Computed values

Compound	Case	Theory	ΔE_mix vs. isostructural 2D Ti3SSe5 and 2D W3SSe5 [meV atom⁻¹]
TiW2SSe5	sheet	r2SCAN	30.93